Simulation summary

- first intermediate in the aqueous cleavage of the Si-H bond of Si(GeH3)3-H (a cluster model of SiGe) by OH⁻, 3 further explicit waters, etchant at 1 mol/L, associative path; at this point: adduct: ωB97M-V/SMD//B3LYP-D4 Wiberg bond index of the Si–H bond to the leaving group 0.89, IAO net charge q(Si) of the central atom 0.54 e, IAO charge on the leaving H -0.16 e, Si-O Wiberg bond order (new bond) 0.45
- third transition state in the aqueous cleavage of the Si-H bond of Si(SiH3)(NH2)(OH)-H (a cluster model of silicon with nitrogen) by HF2⁻, 3 further explicit waters, etchant at 1 mol/L, associative path; at this point: Si-H breaks and H transfer: ωB97M-V/SMD//B3LYP-D4 Wiberg bond index of the Si–H bond to the leaving group 0.34, IAO net charge q(Si) of the central atom 1.46 e, IAO charge on the leaving H -0.28 e
- second transition state in the aqueous cleavage of the Si-H bond of Si(OSiH3)(SiH3)(OH)-H (a cluster model of silicon with oxygen) by F⁻, 3 further explicit waters, etchant at 1 mol/L, associative path; at this point: Si-H breaks and 2 H transfers: ωB97M-V/SMD//B3LYP-D4 Wiberg bond index of the Si–H bond to the leaving group 0.16, IAO net charge q(Si) of the central atom 1.50 e, IAO charge on the leaving H -0.37 e
- second transition state in the aqueous cleavage of the Si-H bond of Si(OH)3-H by HF2⁻, 3 further explicit waters, etchant at 1 mol/L, associative path; at this point: Si-H breaks and H transfer: ωB97M-V/SMD//B3LYP-D4 Wiberg bond index of the Si–H bond to the leaving group 0.35, IAO net charge q(Si) of the central atom 1.83 e, IAO charge on the leaving H -0.30 e
- first transition state in the aqueous oxidation of the Si-H bond of SiH(SiH3)2-H (a cluster model of silicon) by H2O2 with F⁻, 3 further explicit waters, etchant at 1 mol/L, its parts already together, multistep oxidation; at this point: Si-F forms: ωB97M-V/SMD//B3LYP-D4 Wiberg bond index of the Si–H bond to the leaving group 0.94, IAO net charge q(Si) of the central atom 0.37 e, IAO charge on the leaving H -0.13 e, Wiberg bond index of the forming Si–F bond 0.15
- first transition state in the aqueous oxidation of the Si-H bond of Si-H on the dimer of a nine-atom cage cut from Si(100) and capped with H (a cluster model of silicon) by H2O2, 3 further explicit waters, etchant at 1 mol/L, multistep oxidation; at this point: Si-O forms and 2 H transfers: ωB97M-V/SMD//B3LYP-D4 Wiberg bond index of the Si–H bond to the leaving group 0.91, IAO net charge q(Si) of the central atom 0.25 e, IAO charge on the leaving H -0.13 e, Wiberg bond index of the forming Si–O bond 0.22
- third transition state in the aqueous cleavage of the Si-H bond of SiH2F-H by water, 3 further explicit waters, in pure water, associative path; at this point: Si-H breaks and H transfer: ωB97M-V/SMD//B3LYP-D4 Wiberg bond index of the Si–H bond to the leaving group 0.41, IAO net charge q(Si) of the central atom 1.28 e, IAO charge on the leaving H -0.27 e
- first transition state in the aqueous oxidation of the Si-H bond of Si(OSiH3)(SiH3)(OH)-H (a cluster model of silicon with oxygen) by H2O2, 3 further explicit waters, etchant at 1 mol/L, multistep oxidation; at this point: Si-O forms and H transfer: ωB97M-V/SMD//B3LYP-D4 Wiberg bond index of the Si–H bond to the leaving group 0.85, IAO net charge q(Si) of the central atom 1.23 e, IAO charge on the leaving H -0.22 e, Wiberg bond index of the forming Si–O bond 0.37